DFT results

According to rev-vdW-DF2, the surface reaction MoOBr(a) → MoO(a) + Br(a) on the Si termination of hexagonal MoSi₂(101̄1) (remark: this method puts whole depositions too far uphill; the surface itself rearranges) has a reaction energy (each species adsorbed separately) of 0.31 eV.